Simulation summary

MS-PBEl predicts that the (110) surface of WRh [P4/mmm] (5.8 Å film) (remark: doubtful: it includes the strain energy of another functional's geometry) has a surface energy σ of 3.47 J m⁻².
GGA-PBEsol gives a (101̄0)-oriented surface of hexagonal Zn₃RhCa₂ [P6₃/mmc] (4.6 Å thin film) a surface energy σ of 0.85 J m⁻².
GGA-PBEsol gives the (010) surface of Ti5MoC6 [C2/m] (13.7 Å film) a surface energy σ of 3.71 J m⁻².
LDA predicts that a (110)-oriented surface of tetragonal AlAg₄ [I4/m] (9.0 Å thin film) has a surface energy σ of 1.61 J m⁻².
PET-OMat-S (machine-learned potential) predicts that the (11-20) surface of Sc4PtAu2Zn [R-3m] (4.7 Å film) has a surface energy σ of 1.07 J m⁻².
GAM gives a (110)-oriented surface of tetragonal Al₅In [P4/mmm] (8.3 Å thin film) a surface energy σ of 1.37 J m⁻².
HSE06 gives a (100)-oriented surface of tetragonal disilicon carbide (Si₂C) [I4̄m2] (8.1 Å thin film) (remark: doubtful: it includes the strain energy of another functional's geometry) a surface energy σ of 1.66 J m⁻².
MACE-MPA-0 (machine-learned potential) predicts that the (101) surface of Ba4Mg3 [I4/mmm] (4.2 Å film) has a surface energy σ of 0.41 J m⁻².
r2SCAN+D3(BJ)-ATM gives a (010)-oriented surface of monoclinic In₂B₂PAs₃ [Cm] (7.5 Å thin film) a surface energy σ of 0.40 J m⁻².
LDA predicts that a (010)-oriented surface of orthorhombic AlInBP₃ [Imm2] (7.4 Å thin film) (remark: doubtful: it includes the strain energy of another functional's geometry) has a surface energy σ of 0.93 J m⁻².
GGA-PBEsol gives a (112̄0)-oriented surface of rhombohedral CaLi₄Sb₂ [R3̄m] (9.3 Å thin film) a surface energy σ of 0.61 J m⁻².
optB86b-vdW predicts that a (100)-oriented surface of tetragonal PtRh₂Ru [I4/mmm] (3.8 Å thin film) (remark: doubtful: it includes the strain energy of another functional's geometry) has a surface energy σ of 2.87 J m⁻².
r²SCAN gives a (001)-oriented surface of orthorhombic InAu [Cmcm] (8.5 Å thin film) a surface energy σ of 0.84 J m⁻².
WC gives a (001)-oriented surface of orthorhombic CaLiSb [Pnma] (16.4 Å thin film) a surface energy σ of 0.87 J m⁻².
WC predicts that a (001)-oriented surface of monoclinic TiWO₄ [P2₁] (5.1 Å thin film) (remark: doubtful: it includes the strain energy of another functional's geometry) has a surface energy σ of 1.69 J m⁻².
PET-OMat-S (machine-learned potential) predicts that a (110)-oriented surface of tetragonal Co₅GeSi₄ [P4/m] (13.6 Å thin film) has a surface energy σ of 0.97 J m⁻².
HSE06 predicts that the (001) surface of Sc2CrC2 [C2/m] (22.0 Å film) (remark: doubtful: it includes the strain energy of another functional's geometry) has a surface energy σ of 2.15 J m⁻².
LDA predicts that a (100)-oriented surface of orthorhombic CuNiSc [Cmcm] (5.9 Å thin film) (remark: doubtful: it includes the strain energy of another functional's geometry) has a surface energy σ of 2.14 J m⁻².
r2SCAN+SOC predicts that a (010)-oriented surface of monoclinic ZnBeTe₂ [Cm] (4.1 Å thin film) (remark: doubtful: it includes the strain energy of another functional's geometry) has a surface energy σ of 0.28 J m⁻².
MACE-MPA-0 (machine-learned potential) gives a (100)-oriented surface of tetragonal NiRh₂Ta [I4/mmm] (7.7 Å thin film) a surface energy σ of 2.34 J m⁻².
mBEEF predicts that a (001)-oriented surface of orthorhombic AlY₂ [Pnma] (14.1 Å thin film) (remark: doubtful: it includes the strain energy of another functional's geometry) has a surface energy σ of 1.23 J m⁻².
GGA-PBEsol gives a (001)-oriented surface of monoclinic potassium hexafluoroarsenate(V) (KAsF₆) [C2/m] (12.6 Å thin film) a surface energy σ of 0.04 J m⁻².
rMS-RPBEl predicts that a (110)-oriented surface of tetragonal AgFeSc₂ [P4/mmm] (8.8 Å thin film) (remark: doubtful: it includes the strain energy of another functional's geometry) has a surface energy σ of 1.56 J m⁻².
HSE06 gives a (0001)-oriented surface of trigonal AlFe₂ [P3̄m1] (12.7 Å thin film) (remark: doubtful: it includes the strain energy of another functional's geometry) a surface energy σ of 2.61 J m⁻².